| Crystal | Space group | Case | Functional | Result | lab value |
|---|---|---|---|---|---|
| NaCaP | P6̄2m | - | r²SCAN | density 2.30 g/cm³; energy above competing phases 27 meV/atom; cohesive energy 3.15 eV/atom | - |
| α-Al₂O₃ | R3̄c | - | r2SCAN+rVV10 | density 4.00 g/cm³; energy above competing phases -320 meV/atom; cohesive energy 6.58 eV/atom | density 3.98 g/cm³ (corundum), cohesive energy 6.342 eV per atom (hexagonal, 0 K) |
| CsErZnTe3 | Cmcm | - | HSE06+D3 | density 6.22 g/cm³; energy above competing phases -22 meV/atom | density 5.916 g/cm³ (orthorhombic, 153 K, calculated from X-ray cell) |
| CsDyCdSe₃ | Cmcm | - | r2SCAN+rVV10 | density 5.76 g/cm³; energy above competing phases -6 meV/atom | density 5.755 g/cm³ (orthorhombic, 153 K, X-ray density) |
| ZrRuZn4 | Cmcm | - | r²SCAN | density 8.05 g/cm³; energy above competing phases 263 meV/atom; cohesive energy 3.10 eV/atom; states at Fermi level 0.44 per eV per atom | - |
| NaCuSe₂ | Cccm | - | r²SCAN | density 4.95 g/cm³; energy above competing phases 63 meV/atom; cohesive energy 3.05 eV/atom; states at Fermi level 0.04 per eV per atom | - |
| ScWTc₂ | Fm3̄m | - | r²SCAN | density 11.29 g/cm³; energy above competing phases 4 meV/atom; cohesive energy 6.37 eV/atom; states at Fermi level 0.93 per eV per atom | - |
| Na₃BS₃ | C2/c | - | r2SCAN+rVV10 | density 2.09 g/cm³; energy above competing phases -67 meV/atom; cohesive energy 3.83 eV/atom | - |
| delafossite AgFeO2 | R-3m | - | r2SCAN+U | density 6.51 g/cm³; energy above competing phases -30 meV/atom | density 6.39 g/cm³ (delafossite, single crystal, Berman balance in toluene) |
| ThTc₂Si₂ | I4/mmm | - | r²SCAN | density 9.04 g/cm³; energy above competing phases -1 meV/atom; cohesive energy 6.25 eV/atom; states at Fermi level 0.89 per eV per atom | - |
| TiRuAs | Ima2 | - | r²SCAN | density 8.36 g/cm³; energy above competing phases 19 meV/atom; cohesive energy 5.40 eV/atom; states at Fermi level 0.50 per eV per atom | - |
| Ag3AuS2 | R-3m | - | r2SCAN+rVV10 | density 6.50 g/cm³; energy above competing phases 93 meV/atom; cohesive energy 3.27 eV/atom | Ag3AuS2 (uytenbogaardtite, R-3c): density 8.3 g/cm³ |
| V₃CP | Cmcm | - | r²SCAN | density 5.81 g/cm³; energy above competing phases 11 meV/atom; cohesive energy 5.80 eV/atom; states at Fermi level 0.69 per eV per atom | - |
| Ca₂AuSi₂ | Immm | - | r²SCAN | density 5.18 g/cm³; energy above competing phases 127 meV/atom; cohesive energy 3.96 eV/atom; states at Fermi level 0.38 per eV per atom | - |
| Hg₃BeS₄ | I4̄2m | - | r2SCAN+rVV10 | density 6.95 g/cm³; energy above competing phases 52 meV/atom; cohesive energy 2.74 eV/atom | - |
| CuNbO₃F | P1̄ | - | r²SCAN | density 5.35 g/cm³; energy above competing phases 58 meV/atom; cohesive energy 5.55 eV/atom | - |
| HoCrO₄ | I4₁/amd | - | r2SCAN+U | density 6.00 g/cm³; energy above competing phases -6 meV/atom | - |
| CdIn₄As₄Se | R3m | - | r2SCAN+rVV10 | density 5.60 g/cm³; energy above competing phases 8 meV/atom; cohesive energy 3.11 eV/atom | - |
| Fe₂Co₂Al₇ | R3̄m | - | r²SCAN | density 4.24 g/cm³; energy above competing phases 229 meV/atom; cohesive energy 4.12 eV/atom; states at Fermi level 0.50 per eV per atom | - |
| cubic perovskite CsCaBr₃ | Pm3̄m | - | r2SCAN+rVV10 | density 3.79 g/cm³; energy above competing phases -14 meV/atom; cohesive energy 3.74 eV/atom | CsCaBr3 (Pm-3m): density 3.72 g/cm³ (Eu2+-doped) |
| RbInTe | Cmcm | - | r²SCAN | density 4.57 g/cm³; energy above competing phases 7 meV/atom; cohesive energy 2.65 eV/atom | - |
| Pb₇SnTe₈ | Fm3̄m | - | r2SCAN+rVV10 | density 7.93 g/cm³; energy above competing phases 2 meV/atom; cohesive energy 3.29 eV/atom | - |
| Y₂BiO₂ | I4/mmm | - | r²SCAN | density 6.89 g/cm³; energy above competing phases -62 meV/atom; cohesive energy 6.18 eV/atom; states at Fermi level 0.12 per eV per atom | - |
| NiAuSn | Pnma | - | r2SCAN+rVV10 | density 11.94 g/cm³; energy above competing phases 15 meV/atom; cohesive energy 4.18 eV/atom; states at Fermi level 0.42 per eV per atom | - |
| CuCdVO₄ | Cmcm | - | r²SCAN | density 5.53 g/cm³; energy above competing phases 27 meV/atom; cohesive energy 4.79 eV/atom | - |
| Co₂P | P6̄ | - | r²SCAN | density 7.77 g/cm³; energy above competing phases 59 meV/atom; cohesive energy 4.68 eV/atom; states at Fermi level 0.16 per eV per atom | Co2P (Pnma): density 7.4 g/cm³ (pycnometry) |
| Nd₂NiMnO₆ | P2₁/c | - | r2SCAN+U | density 7.23 g/cm³; energy above competing phases -49 meV/atom | - |
| Co₁₃Ir₂ | P1̄ | - | r²SCAN | density 11.10 g/cm³; energy above competing phases 21 meV/atom; cohesive energy 5.03 eV/atom; states at Fermi level 0.71 per eV per atom | - |
| Li₄Ni₃Ti₃Sb₂O₁₆ | C2/m | - | r2SCAN+U | density 4.62 g/cm³; energy above competing phases 52 meV/atom | - |
| Ba2FeUO6 | Fm-3m | - | r²SCAN | density 7.53 g/cm³; energy above competing phases -20 meV/atom; cohesive energy 6.15 eV/atom | - |
| PrTl₇ | Fm3̄m | spin-restricted | r²SCAN | density 11.24 g/cm³; states at Fermi level 0.476 per eV per atom | - |
| ZrGe3 | Cmcm | - | r²SCAN | density 6.99 g/cm³; energy above competing phases 99 meV/atom; cohesive energy 4.70 eV/atom; states at Fermi level 0.24 per eV per atom | - |